DFT results

formula, space group, case, functional, result
SrCaLaSbO6, Pc, -, DFT-r2SCAN, position of the strongest Raman peak 684 cm-1; strongest Raman peak area as % of total spectral area 23; scattering efficiency per unit path length and solid angle of the strongest Raman peak 73 ×10⁻⁹ per cm per sr; combined scattering efficiency of all Raman-active modes 320 ×10⁻⁹ per cm per sr; average ion-clamped dielectric constant 3.81
hexagonal potassium zinc phosphide (KZnP), No. 194, temp. 300 K, DFT-r2SCAN, frequency ω at which the normalized cumulative κL reaches 50% 81 cm-1; frequency ω at which the normalized cumulative κL reaches 90% 153 cm-1